Computed values

Crystal & Space group & Case & Method & Calculated band gap [eV] \\
\hline
GeNiPtSi(010) slab & No. 11 & 3.5 Å thick film & DFT (LDA) & 0.00 \\